Task: estimate the BEEF-vdW result for tetragonal barium nickel oxide (Ba3Ni2O6) in I4/mmm.
Answer: magnetic moment 0.17 μB/atom

Q: What does DFT (PBEsol) give for rhombohedral yttrium platinum telluride (Y2PtTe) in R-3m?
A: The bulk modulus is 73 GPa.

Q: What does PBEsol+D3 give for the (100) surface of tetragonal magnesium cadmium zinc selenide (Mg2CdZn2Se5) in I-4m2 (film thickness 6.2 Å) (remark: doubtful: it includes the strain energy of another functional's geometry)?
A: The surface energy is 0.69 J/m2.

Task: estimate the r2SCAN meta-GGA result for the (110) surface of Ru4AuAl5 in P4/mmm (8.6 Å film).
Answer: density of states within about 0.2 eV of the Fermi level 0.592 states/eV per atom

Task: estimate the DFT-LDA result for a neutral missing P atom (VP) (site 4 of 4) in monoclinic In6P4AsSb in C2 (36-atom host supercell, chemical potentials taken from the elemental phases) (remark: doubtful: it includes the strain energy of another functional's geometry).
Answer: formation energy 2.11 eV

Task: estimate the rVV10 result for an O-for-F substitution (OF) (site 1 of 4) in monoclinic gold fluoride (Au3F8) in P2_1/c (O doping level: 3.12%).
Answer: density of states within about 0.4 eV of the Fermi level 0.288 states/eV per atom

Task: estimate the r²SCAN+SOC result for the (010) surface of PdGa3Sn in P21/m (7.8 Å film).
Answer: work function 4.29 eV

Task: estimate the DFT (PBEsol) result for V8Au in I4/mmm.
Answer: volume 13.4 Å³/atom

Q: What does WC give for a neutral missing Ga atom (VGa) (4-fold site) in monoclinic intermetallic Sr3Zn8Ga3 in C2/m (28-atom host supercell)?
A: The density of states within about 0.4 eV of the Fermi level is 0.430 states/eV per atom.

Task: estimate the r²SCAN+D3(BJ)-ATM result for an Ag-for-Mg substitution (AgMg) in rhombohedral lithium calcium magnesium chloride (Li2CaMgCl6) in R3 (1-in-4 replacement).
Answer: net spin moment of the cell 1 μB and largest spin moment on one atom 0.379 μB

Task: estimate the SevenNet-0 (machine-learned potential) result for rhombohedral intermetallic Nb2W5 in R-3m.
Answer: formation energy -0.17 eV/atom

Q: What does HSE12s give for the (001) surface of Ti3MoRh in Cmcm (4.4 Å film)?
A: The calculated band gap is 0.00 eV.

Task: estimate the r²SCAN+SOC result for a Ga-for-Sn substitution (GaSn) in D019 Ni3Sn (1-in-6 replacement) (remark: doubtful: it includes the strain energy of another functional's geometry).
Answer: substitution energy -0.38 eV

Task: estimate the r2SCAN meta-GGA result for monoclinic Hf4ZrTiN4O6 in Cm.
Answer: density 7.709 g/cm³, mean distance to the nearest neighbour 2.052 Å, lattice constant a 10.38 Å, lattice constant b 3.985 Å, lattice constant c 10.47 Å and β of the conventional cell 90.58 °

Q: What does DFT (PBEsol) give for a neutral missing Mn atom (VMn) in tetragonal lanthanum palladium manganese germanide (LaPdMnGe2) in I-4m2 (25-atom host supercell)?
A: The mean outward shift of the defect site's first shell of neighbours is -0.105 Å and the largest shift of a host atom is 0.130 Å.

Q: What does DFT (PBEsol) give for a Gd-for-La substitution (GdLa) (site 2 of 2) in tetragonal intermetallic La3Y12Sc in P4/mmm (1-in-6 replacement)?
A: The density of states within about 0.4 eV of the Fermi level is 1.575 states/eV per atom, the spin polarisation near the Fermi level is -1.67 %, the net spin moment of the cell is 7.142 μB and the largest spin moment on one atom is 7.290 μB.

Task: estimate the rVV10 result for monoclinic CuB2C8N8 (copper(II) tetracyanoborate) in C2/m.
Answer: largest spin moment on one atom 0.699 μB

Task: estimate the HSE06 hybrid DFT result for the (10-10) surface of hexagonal hafnium palladium arsenide (HfPdAs) in P-62m (film thickness 23.0 Å).
Answer: density of states within about 0.2 eV of the Fermi level 0.459 states/eV per atom

Task: estimate the AM05 result for a Sb-for-Si substitution (SbSi) (next to 3 Ru, 4 Sc and 2 Ti) in monoclinic scandium titanium ruthenium silicide (Sc2TiRu3Si3) in Cm (1-in-9 replacement).
Answer: density of states within about 0.4 eV of the Fermi level 0.455 states/eV per atom

Experiment gives Fe2O3 (R-3c) a mean surface energy of 1.357 J/m².
Q: What does rigid-ion Morse (force field) give for the (100) surface of Rh2O3(II)-type iron(III) oxide (film thickness 10.3 Å)?
A: The surface energy is 3.47 J/m2.

Task: estimate the revTPSS result for trigonal Mg6Se2STe3 in P31m (remark: doubtful).
Answer: hole mass (harmonic mean over directions) 0.506 m_e

Task: estimate the HSE06 hybrid DFT result for the (001) surface of cubic ZrS2 (zirconium(IV) sulfide) in Fd-3m (film thickness 12.9 Å).
Answer: mean distance to the nearest neighbour 2.502 Å, distance between the film's outermost nuclei 10.81 Å and shortest distance between two atoms 2.439 Å

Q: What does r2SCAN meta-GGA give for Hf substituting for Ta (next to 8 W) in Ta4W3Ir in Pmmm (4.17% Hf)?
A: The density of states within about 0.4 eV of the Fermi level is 0.502 states/eV per atom.

Task: estimate the HSE06 hybrid DFT result for the (11-20) surface of trigonal rubidium mercury thallium chloride (RbHgTlCl6) in P312 (film thickness 10.2 Å) (remark: doubtful: it includes the strain energy of another functional's geometry).
Answer: surface energy 0.08 J/m2